| Formula | Case | Functional | Remark | Mo 3d5/2 core-level binding energy (CLBE, Fermi-level reference, aligned to one measured peak) [eV] | Mo 3d5/2 chemical shift referenced to the substrate's own Mo 3d5/2 line [eV] |
|---|---|---|---|---|---|
| bare Mo(110) | surface Mo atom (bonded to H and 10 Mo; level with the adsorbate-free surface's top heavy atom; one of 2 alike) beside the adsorbed product of the step Me* → CH2* + H* (earlier: Me is adsorbed alone), coverage 0.89 per nm² | RPBE ΔSCF on r2SCAN+rVV10 geometries | the product may have lower forms | 227.72 | -0.17 |